crystal & space group & case & method & remark & result \\
\hline
CaRh2Al2 & P4/nmm & - & LDA & doubtful: it includes the strain energy of another functional's geometry & enthalpy of formation -0.78 eV/atom \\
MnRhCoSi & No. 216 & nickel substituting for cobalt, 1 in 8 & r²SCAN & - & DOS within ~0.4 eV of E$_F$ 0.240 states/eV per atom; spin polarization P close to the Fermi level 79.30 %; net spin magnetic moment per cell 41 Bohr magnetons; max. atomic spin moment m$_s$ 3.601 Bohr magnetons \\
brownmillerite Ca$_2$Al$_2$O$_5$ & - & zirconium substituting for aluminum (4-fold site), 1 in 8 & LDA & - & computed widest DOS gap near the Fermi level E$_F$ 2.504 eV; computed HOMO-LUMO energy gap ΔE$_{HL}$ 0.000 eV \\
Mn$_2$ZnGa(110) surface & No. 225 & 6.2 Å film & PBEsol & doubtful: this method may have relaxed the cell to another structure than the given one & work function 4.82 eV \\
BeZnCd$_2$SeTe$_3$ & No. 8 & - & HISS & - & hole effective mass (harmonic mean over directions) 0.314 m0; G$_{VRH}$ 22.31 GPa; VRH Young's modulus 58.42 GPa; ω$_{max}$(Γ) of the simulation cell 428.9 cm⁻¹; energy relative to the composition-weighted average of BeZn$_3$SeTe$_3$ and BeCd$_3$SeTe$_3$ in their Cm forms 7.459 meV/atom; Poisson's ratio from the Hill-averaged bulk and shear moduli 0.309 \\
FrRbSb$_3$ & No. 69 & - & HISS & - & computed widest DOS gap near the Fermi level E$_F$ 0.520 eV; computed HOMO-LUMO energy gap ΔE$_{HL}$ 0.520 eV \\
Ga$_4$P$_3$Sb & No. 38 & bismuth substituting for antimony, 1 in 4 & LDA & doubtful: the k-points may have missed a band edge, or a crossing of bands & computed HOMO-LUMO energy gap ΔE$_{HL}$ 0.158 eV; computed widest DOS gap near the Fermi level E$_F$ 0.220 eV \\
GeS2 & Fdd2 & Se substituting for Ge (site 1 of 2), 1 in 12 & PBEsol & - & energy of substitution 2.27 eV \\